Simulation summary

Q: What does HSE06-D3(BJ)//r2SCAN+rVV10 give for the reaction Ga-O-H* + SiMe3(NMe2) → Ga-O-SiMe3* + HNMe2 (next cycle's ligand exchange; following O-H* + GaMe3 → O-GaMe2* + CH4 and then O-GaMe2* + H2O → O-GaMe(OH)* + CH4 and then O-GaMe(OH)* + H2O → O-Ga(OH)2* + CH4; the grafted Ga is bonded to one O and one OH of the surface) on (101) surface of α-cristobalite SiO2 with 4.9 Q³ silanols per nm² (in-plane supercell area of 1.63 nm²) (remark: r2SCAN+rVV10 missed its lab check on barriers; a higher saddle may lie on the way; the barrier may be largely the molecule's release from another site; the starting surface has a lower form)?
A: The activation barrier (from the adsorbed state) is 1.38 eV, the transition-state energy (relative to the separated reactants) is -0.05 eV and the reverse barrier (from the adsorbed products) is 1.10 eV.

Task: estimate the rev-vdW-DF2//r2SCAN+rVV10 result for the etch step (*Ge)2(*GeH)Ge• + PF5(g) → (*Ge)2(*GeH)GeF + PF4(g) (the dangling bond taking F from PF5) on Ge(100)-(2×1):H with one H per dimer atom (simulation cell of 1.28 nm²) (remark: r2SCAN+rVV10 missed its lab check on barriers; a state is metallic, and so sensitive to the k-mesh; other bonds change too; semilocal DFT tends to lower or remove radicals' barriers).
Answer: activation barrier (from the adsorbed state) 0.66 eV, transition-state energy (relative to the separated reactants) -0.12 eV, reverse barrier (from the adsorbed products) 0.04 eV and overall barrier (largest rise from any state to a later one, desorption included) 1.36 eV

Q: What does r2SCAN+rVV10 give for the reaction N-Al(NH2)(OiPr)* + NH3 → N-Al(NH2)2* + iPrOH (co-reactant's ligand exchange; following N-H* + AlMe2(OiPr) → N-AlMe(OiPr)* + CH4 and then N-AlMe(OiPr)* + NH3 → N-Al(NH2)(OiPr)* + CH4; the grafted Al is bonded to one N and two NH2 of the surface) on β-Si3N4(0001) (NH2: 6.0/nm², NH: 6.0/nm²) (in-plane supercell area of 1.50 nm²) (remark: this method missed its lab check on barriers; other bonds change too)?
A: The activation barrier (from the adsorbed state) is 1.64 eV.

Task: estimate the rev-vdW-DF2 on r2SCAN+rVV10 geometries result for the reaction La-O + H2S → La-SH + H-O of one molecule with one La-O bond in La2Si2O7 in non-crystalline form (bond with the minimum transition-state energy among those sampled) (remark: barely checked against measurements; a learned potential made the glass; probably about 0.2 eV too low, to judge by coupled cluster on molecules; the search is unsure in glasses with a metal; the molecule may have easier ways to react; the attacked bond doesn't fully break).
Answer: activation barrier (from the molecule's lowest state beside the bond) 0.17 eV

Q: What does rev-vdW-DF2//r2SCAN+rVV10 give for the reaction H2S → SH* + H* (dissociative adsorption) on uncovered GaAs(110) surface (A = 1.35 nm² per surface cell) (remark: r2SCAN+rVV10 missed its lab check on barriers)?
A: The activation barrier (from the adsorbed state) is 0.98 eV, the transition-state energy (relative to the separated reactants) is 0.24 eV and the reverse barrier is 1.01 eV.

Q: What does r2SCAN+rVV10 give for the reaction WCl5 → WCl4* + Cl* (dissociative adsorption) on clean Ta(110) (A = 1.23 nm² per surface cell) (remark: this method missed its lab check on barriers; no saddle was found; the barrier from the intact adsorbed state is unknown)?
A: The activation barrier (from the start of the path) is 0.00 eV.

Q: What does r2SCAN on r2SCAN+rVV10 geometries give for the reaction Ca-O + H2 → Ca-H + H-O of one molecule with one Ca-O bond in amorphous CaMgSi2O6 (at one 2.33 Å bond picked as typical, with the attacked Ca bonded to 8 O, and the leaving O to 1 Si, 1 Mg and 2 Ca at angles of 84°, 91° and 140° to the bond) (remark: barely checked against measurements; a learned potential made the glass; other bonds change too; probably about 0.2 eV too low, to judge by coupled cluster on molecules; the search is unsure in glasses with a metal; includes the molecule's move from another atom, where it may react more easily)?
A: The activation barrier (from the molecule's lowest state beside the bond) is 1.51 eV.

Q: What does rev-vdW-DF2//r2SCAN+rVV10 give for the etch step (*C)3Si• + SF4(g) → (*C)3SiF + SF3(g) (the dangling bond taking F from SF4) on H-terminated 4H-SiC(0001) (one H per surface Si atom) (simulation cell of 0.98 nm²) (remark: r2SCAN+rVV10 missed its lab check on barriers; on the hexagonally stacked one of this polytype's two terraces; semilocal DFT tends to lower or remove radicals' barriers)?
A: The activation barrier (from the adsorbed state) is 0.36 eV, the transition-state energy (relative to the separated reactants) is 0.01 eV, the reverse barrier (from the adsorbed products) is 2.70 eV and the overall barrier (largest rise from any state to a later one, desorption included) is 0.36 eV.

Q: What does r2SCAN+rVV10 give for the reaction N-H* + Ti(NMe2)4 → N-Ti(NMe2)3* + HNMe2 (first ligand exchange) on NH2/H-terminated Si(100)-(2×1) (one of each per dimer, all NH2 on the same side of the dimer row) (in-plane supercell area of 1.18 nm²) (remark: this method missed its lab check on barriers)?
A: The activation barrier (from the adsorbed state) is 0.58 eV, the transition-state energy (relative to the separated reactants) is -0.14 eV, the reverse barrier (from the adsorbed products) is 0.52 eV and the overall barrier (largest rise from any state to a later one, desorption included) is 0.58 eV.

Task: estimate the r2SCAN+rVV10 result for the reaction GeH4 → GeH3* + H* (dissociative adsorption) on clean Cu(111) (A = 0.88 nm² per surface cell) (remark: this method missed its lab check on barriers; no saddle was found).
Answer: activation barrier (from the start of the path) 0.00 eV

Q: What does HSE06-D3(BJ)//r2SCAN+rVV10 give for the reaction Si-H* + InMe3 → Si-InMe2* + CH4 (ligand exchange on a hydrogen-ended surface) on hydrogen-terminated (100) surface of Si0.5Ge0.5 (2×1 reconstruction, one H per dimer atom) (A = 1.22 nm² per surface cell) (remark: not checked against measurements; one random arrangement of the alloy)?
A: The activation barrier (from the adsorbed state) is 1.08 eV, the transition-state energy (relative to the separated reactants) is 0.42 eV, the reverse barrier (from the adsorbed products) is 2.02 eV and the overall barrier (largest rise from any state to a later one, desorption included) is 1.08 eV.

Q: What does rev-vdW-DF2//r2SCAN+rVV10 give for the reaction Cl* + H* → HCl(g) (recombinative desorption) at two top atoms that face each other across a trough (Al-Cl and N-H) on (10-10)-oriented AlN surface, otherwise free of adsorbates (in-plane supercell area of 1.23 nm²) (remark: r2SCAN+rVV10 missed its lab check on barriers; no saddle was found)?
A: The activation barrier is 3.08 eV.

Q: What does r2SCAN+rVV10 give for the etch step *InF + HF(g) → *InF-F + H (on 1 As) (HF splitting its H-F bond; once the site has reacted with 1 HF) on unpassivated In0.5Ga0.5As(110) surface (simulation cell of 1.46 nm²) (remark: not checked against measurements; a higher saddle may lie on the way; the alloy is an ordered stand-in; the saddle covers only a later part of the step)?
A: The activation barrier (from the adsorbed state) is 1.06 eV and the transition-state energy (relative to the separated reactants) is -0.20 eV.

Q: What does rev-vdW-DF2//r2SCAN+rVV10 give for the reaction O-H* + SiMe3(NMe2) → O-SiMe3* + HNMe2 (first ligand exchange) on amorphous InGaZnO4 with 6.9 OH per nm² (1.16 nm² cell) (remark: r2SCAN+rVV10 missed its lab check on barriers; one patch of a glass that a learned potential made)?
A: The activation barrier (largest rise from a minimum to a saddle) is 0.60 eV, the transition-state energy (relative to the separated reactants) is -0.29 eV and the reverse barrier (largest rise from a minimum to a saddle) is 1.02 eV.

Task: estimate the HSE06-D3(BJ)//r2SCAN+rVV10 result for the reaction NH2* + MeOH → OMe* + NH3 (surface group's replacement) on GaN (10-10) facet with one Ga–NH2 bond per top Ga and one N–H bond per top N (in-plane supercell area of 0.99 nm²) (remark: not checked against measurements).
Answer: activation barrier (from the adsorbed state) 1.04 eV, transition-state energy (relative to the separated reactants) 0.40 eV and reverse barrier (from the adsorbed products) 1.04 eV

Q: What does RPBE//r2SCAN+rVV10 give for the reaction O-H* + SiH3(NiPr2) → O-SiH3* + HNiPr2 (first ligand exchange) on hydroxylated monoclinic HfO2(-111) with 2.3 terminal OH, 2.3 bridging OH and 2.3 H2O per nm² (A = 1.31 nm² per surface cell) (remark: r2SCAN+rVV10 missed its lab check on barriers; a higher saddle may lie on the way)?
A: The activation barrier (from the adsorbed state) is 1.23 eV and the transition-state energy (relative to the separated reactants) is 1.73 eV.

Q: What does RPBE//r2SCAN+rVV10 give for the ligand transfer F* + SiCl(CH3)3 → Cl* + SiF(CH3)3, which hands Cl to a top Li atom (originally bonded to 5 F) on LiF(100) (surface area of 1.18 nm² per cell) (remark: r2SCAN+rVV10 missed its lab check on barriers)?
A: The activation barrier (from the adsorbed state) is 1.60 eV, the transition-state energy (relative to the separated reactants) is 1.85 eV and the reverse barrier (from the adsorbed products) is 0.74 eV.

Q: What does HSE06-D3(BJ)//r2SCAN+rVV10 give for the reaction O-ZnEt* + H2O2 → O-Zn(OEt)* + H2O (oxidant's insertion; following O-H* + ZnEt2 → O-ZnEt* + C2H6; the grafted Zn is bonded to one O and one OH of the surface) on hydroxylated wurtzite ZnO(0001) (5.6 bridging OH nm⁻²) (A = 1.08 nm² per surface cell) (remark: not checked against measurements; a higher saddle may lie on the way; other bonds change too; the polar slab has an unscreened field; the saddle covers only a later part of the step)?
A: The activation barrier (from the start of the path) is 3.84 eV and the transition-state energy (relative to the separated reactants) is -1.63 eV.